First-principles data

formula  system  functional  remark  change in electrostatic potential from the bottom vacuum to the top vacuum [mV]
a bilayer of GaSe-type Ga2SSe (Se-Ga-Ga-S from the bottom) on SnS2 in AbC CaaC stacking  sites lettered from the bottom, anions in capitals, strained to a common lattice  HSE06-D3(BJ) on r2SCAN+rVV10 geometries  not checked against measurements  -220.8